Calculated properties

According to r2SCAN, trigonal ThAg2As2 in #164 has an E_form of -0.71 eV per atom.
At the r2SCAN level, cubic V6OsPd in #200 shows a net spin moment of 0.00 μB/atom.
At the r²SCAN, from the optical spectrum level, cubic Mg2ZnIn in #225 shows a ħω_p (Drude) of 8.94 eV.
According to r2SCAN, hexagonal NaFe2Al6Si3 in #191 has an atomic volume of 16.0 Å³ per atom.
At the r2SCAN level, Co2MnSn in Fm-3m shows a net spin moment of 1.30 μB/atom. Experiment gives Co2MnSn (Fm-3m) a saturation moment per atom of 1.27 μB.
According to r²SCAN+rVV10, rhombohedral KZn4P3 in #166 has a theoretical bandgap energy of 0.68 eV.
At the r²SCAN+rVV10 level, orthorhombic KGe5P7 in #26 shows a minimum optical phonon frequency at q = 0 of 47 cm^-1 and a highest zone-centre phonon wavenumber with the longitudinal-optical (LO) correction of 434 cm^-1.
At the r²SCAN+rVV10 level, tetragonal Cs2TlBiF6 in #87 shows a theoretical bandgap energy of 3.56 eV.